Computed values

formula & space group & case & functional & remark & total-energy difference E − E_P63/mmc [meV atom⁻¹] \\
\hline
Ti$_2$CAs & No. 160 & - & HSE03 & doubtful: it includes the strain energy of another functional's geometry & 59.37 \\
AuSn & No. 63 & - & HISS & doubtful: it includes the strain energy of another functional's geometry & 72.63 \\
MgCN$_2$ & No. 166 & - & HSE06 & doubtful: it includes the strain energy of another functional's geometry & -0.84 \\
RhAl$_3$ & No. 59 & - & HSE06 & doubtful: it includes the strain energy of another functional's geometry & 93.33 \\
γ-GaSe & No. 160 & - & r²SCAN+D3(BJ) & - & -0.20 \\
BN & No. 194 & starting prototype: NiAs & RPA@r²SCAN & - & 1904 \\
MoRu3 & Pmmn & - & LDA & doubtful: it includes the strain energy of another functional's geometry & 18.31 \\
CuGaO2 & I-42d & - & LDA & doubtful: it includes the strain energy of another functional's geometry & 178.5 \\